Formula, Symmetry, System, Functional, Result
AlAsSiS, "P3m1, No. 156", -0.5% (0001) biaxial strain, HSE06+BSE, median photon energy of the optical transitions 4.819 eV
C3GeSi10, "R3m, No. 160", -, SevenNet-l3i5 (machine-learned potential), ΔHf 0.3 eV atom⁻¹